First-principles data

crystal  symmetry  method  result
triclinic Cs4Re6C4N4S9  P-1  r2SCAN+rVV10  electron effective mass 7.70 m₀
tetragonal manganese gallium germanide (MnGaGe)  I4/mmm  DFT (r2SCAN)  Mn 3d partial density of states at the Fermi level per eV per Mn atom 0.91; Ga 4s partial density of states at the Fermi level per eV per Ga atom 0.061; Ga 4p partial density of states at the Fermi level per eV per Ga atom 0.22; Ge 4s partial density of states at the Fermi level per eV per Ge atom 0.056; Ge 4p partial density of states at the Fermi level per eV per Ge atom 0.27
rhombohedral FeNi3 intermetallic  R-3m  DFT (r2SCAN)  D(E_F) 0.86 per eV per atom
hexagonal lanthanum titanium silicide (LaTiSi3)  P63/mmc  DFT (r2SCAN)  La 5d PDOS per atom integrated over occupied states 2.3; centre of gravity of the occupied La 5d states with respect to the Fermi energy -3.31 eV; La 4f PDOS per atom integrated over occupied states 0.2; centre of gravity of the occupied La 4f states with respect to the Fermi energy -1.66 eV; Ti 3d PDOS per atom integrated over occupied states 3.0; centre of gravity of the occupied Ti 3d states with respect to the Fermi energy -1.74 eV
triclinic C2H6KO10P2V2  P-1  r2SCAN+U+rVV10  magnetic polarization J 0.045 T
tetragonal MgK2GeTe4  I-42m  r2SCAN+rVV10  electron effective mass 0.38 m₀
Ti5Fe4Pt  P4/mmm  DFT (r2SCAN)  L* value 75; CIELAB a* 2; b* value 1; CIELAB chroma 3
SrAuAl4Ge2  R-3m  DFT (r2SCAN)  maximum ρλ over the transport axes 58.9 ×10⁻¹⁶ Ω m²